## Ga₃InAl₂As₄N₂ (space group Cm, no. 8)
AM05 results
remark: doubtful: it includes the strain energy of another functional's geometry
formation energy referenced to the P31m phases of Al₂InGa₃As₆ and Al₂InGa₃N₆: 125.4 meV/atom

## NiCoSi₂As₂ (space group R3m, no. 160), neutral Si monovacancy (next to 6 As, 3 Co and 1 Ni), periodic cell with 24 atoms
PBE results
avg. 1NN radial relaxation around the defect (+ outward, − inward): -0.005 Å
maximum host-atom displacement: 0.137 Å

## calcite LuBO3 (space group R-3c), Cl substituting for O, 5.56% Cl
PBEsol results
remark: doubtful: the cell's symmetry or starting geometry may have kept it from a lower structure
highest spin moment of any atom: 0.247 Bohr magnetons

## orthorhombic PtSi, neutral antisite Si on the Pt sublattice, in the platinum-rich limit, using a cell of 32 atoms
LDA results
remark: doubtful: it includes the strain energy of another functional's geometry
E_form: 4.30 eV

## PbBaS₂O₈ (space group Pmc2₁, no. 26), neutral S monovacancy (site 2 of 2), periodic cell with 24 atoms
PBE results
avg. 1NN radial relaxation around the defect (+ outward, − inward): -0.379 Å
maximum host-atom displacement: 1.831 Å

## MoWO₆ (space group Pmn2₁, no. 31)
LDA results
effective mass of electrons: 0.73 m₀

## GaIn₄As₅ (space group Cm, no. 8)
PBE results
unit-cell edge length a: 7.467 Å
unit-cell parameter b: 21.57 Å
unit cell dimension c: 4.312 Å

## SnCdS₂ (space group R3m, no. 160), ultrathin sheet, 2-layer stack
rev-vdW-DF2 results
remark: doubtful
IP: 6.44 eV

## Al₂AsSb (space group R3m, no. 160)
PET-OMat-S+D3(BJ) (machine-learned potential) results
remark: without LO-TO splitting
highest phonon wavenumber at q = 0 (without LO–TO splitting): 364 cm^-1

## VWSi4 (space group Cmmm), (010) surface, 3.9 Å film
r²SCAN+rVV10 results
vacuum work function: 4.46 eV

## WMo (space group Cmmm), (100) surface, 6.3 Å film
PBEsol results
vacuum work function: 4.13 eV

## SnZnBr₆ (space group R3, no. 146)
HSE06@PBE results
computed direct band gap: 2.988 eV

## FeSb2 (space group Pnnm), (001) surface, 6.2 Å film
r²SCAN results
remark: doubtful
electronic density of states near the Fermi level (within about 0.2 eV): 0.786 states/eV per atom

## TlAlSSe (space group R3m)
PBEsol results
formation energy from the elements: -0.74 eV per atom

## GaAl₅Sb₆ (space group Cm, no. 8), (010) slab, 6.6-Å-thick slab
PBE+D3(BJ) results
IP: 4.70 eV

## La₂SO₆ (space group C2/c, no. 15), (001) slab, 7.9-Å-thick slab
PBEsol results
E_vac − E_CBM: 0.99 eV

## BiSb₃SeTe₅ (space group Cm, no. 8), (010) slab, 4.3-Å-thick slab
PBE results
E_vac − E_CBM: 3.50 eV

## Ni2SeTe (space group P4mm), sheet, 1 layer
r²SCAN results
electronic density of states near the Fermi level (within about 0.2 eV): 1.197 states/eV per atom

## Cd2Al4S7O (space group R3m)
PBE0@PBE results
computed band gap: 2.54 eV

## MoWS₂Se₂ (space group P3m1, no. 156), N dopant on a S site (next to 3 W), substituted fraction x = 1/8
PBE+D3(BJ) results
unit-cell edge length a: 3.204 Å
unit cell dimension c: 12.34 Å
⟨d⟩ from the doped site to its 3 NNs: 2.012 Å
ΔV/V (per-atom volumes): -1.175 %

## Sr3P4 (space group Fdd2), (010) surface, 4.3 Å film
optB88-vdW results
computed direct band gap: 1.327 eV

## Ti4FeCo5Ga2 (space group Amm2)
SevenNet-0 (machine-learned potential) results
S-wave velocity of the polycrystalline material: 2.449 km s⁻¹
Debye temperature from elastic wave velocities: 350.3 K

## Heusler GaPd₂Li, neutral antisite Pd on the Li sublattice, periodic cell with 32 atoms
PBEsol results
remark: doubtful
electronic density of states near the Fermi level (within about 0.4 eV): 0.367 states/eV per atom

## rock-salt PbSe (space group Fm3̄m, no. 225), (001) slab, 12.5-Å-thick slab
HSE06 results
computed direct band gap: 1.566 eV
observed: bulk PbSe (rocksalt, Fm-3m): smallest direct gap = 0.29 eV (300 K)